Computed values

Interstitial S in antifluorite Mg2Ge (Fm-3m) was studied in r²SCAN, where its Eb of one added S atom equals -0.13 eV, its ΔV_rel(S_i) equals 24.8 Å³ and its net spin moment change of the simulation cell after inserting one sulfur atom equals 0.00 μ_B.

S_i in HfAs2 (Pnma) was studied in r²SCAN, where its Eb of one added S atom equals -2.80 eV, its ΔV_rel(S_i) equals 29.5 Å³ and its net spin moment change of the simulation cell after inserting one sulfur atom equals 0.00 μ_B.

S_i in Hf2V2C3 (C2/m) was studied in r²SCAN, where its Eb of one added S atom equals -0.45 eV, its ΔV_rel(S_i) equals 13.7 Å³ and its net spin moment change of the simulation cell after inserting one sulfur atom equals 0.00 μ_B.

S_i in Ta3Ge (P4_2/n) was studied in r²SCAN, where its Eb of one added S atom equals -0.23 eV, its ΔV_rel(S_i) equals 13.9 Å³ and its net spin moment change of the simulation cell after inserting one sulfur atom equals 0.00 μ_B.

S_i in TaNb4C4 (I4/m) was studied in r²SCAN (remark: with one C atom pushed out of its site, with the framework broken), where its Eb of one added S atom equals 0.19 eV.

Within r²SCAN, interstitial S in Cu13Ge2 (P-1) (remark: with the framework broken) is found to have an Eb of one added S atom of -1.75 eV.

Within r²SCAN, interstitial S in Ru2Ge3 (Pbcn) is found to have an Eb of one added S atom of -3.55 eV, a ΔV_rel(S_i) of 21.5 Å³ and a net spin moment change of the simulation cell after inserting one sulfur atom of 0.00 μ_B.

Interstitial S in Ba2FeUO6 (Fm-3m) was studied in r2SCAN+U (remark: with one O atom pushed out of its site), where its Eb of one added S atom equals -3.43 eV and its ΔV_rel(S_i) equals 24.0 Å³.

Within r²SCAN, S_i in FeGa3 (P4_2/mnm) is found to have an Eb of one added S atom of -0.59 eV, a ΔV_rel(S_i) of 16.2 Å³ and a net spin moment change of the simulation cell after inserting one sulfur atom of 0.00 μ_B.

Interstitial S in Gd2WO6 (P212121) was studied in r²SCAN, where its Eb of one added S atom equals -2.50 eV, its ΔV_rel(S_i) equals 12.6 Å³ and its net spin moment change of the simulation cell after inserting one sulfur atom equals 0.00 μ_B.

S_i in andalusite-type Al2GeO5 was studied in r²SCAN (remark: with the framework broken), where its Eb of one added S atom equals -3.01 eV.

Interstitial S in Fe6CoSi (P4/mmm) was studied in r²SCAN, where its Eb of one added S atom equals -2.92 eV, its ΔV_rel(S_i) equals 23.2 Å³ and its net spin moment change of the simulation cell after inserting one sulfur atom equals 0.09 μ_B.